Computed values

When one oxygen atom introduced into the amorphous W₄N structure (in one cell, at the highest saddle of the easiest endless path, with nearby atoms W 2.00, W 2.00, W 2.10, W 2.11 Å away, without zero-point energy) is calculated with r²SCAN (remark: not checked against measurements; the glass itself settled at a site, which makes this unsure; a most stable site has a host atom moved to another place, and a lower one may have been missed; for H in metallic glasses such barriers are mostly above the measured ones; a learned potential made the glass), the diffusion barrier is 2.21 eV.